Calculated properties

1. OH-terminated m-HfO2(001) (7.6 bridging OH nm⁻²), surface Hf atom (bonded to 6 O; 1.6 Å below the adsorbate-free surface's top heavy atom) beside the adsorbed product of the step O-H* + (O)2Hf(NMe2)2* → (O)3Hf(NMe2)* + HNMe2 (earlier: Hf(NMe2)4 binds at O-H and loses NMe2 as HNMe2, then the grafted group loses NMe2 as HNMe2 to another O-H), coverage 0.95 × 10¹⁴ cm⁻²: PBEsol ΔSCF on r²SCAN+rVV10 geometries (remark: its lab check passed, but had no case like this; the product may have lower forms; less sure for a transition metal in a compound) ΔEB(Hf 4f7/2) relative to the substrate line 0.01 eV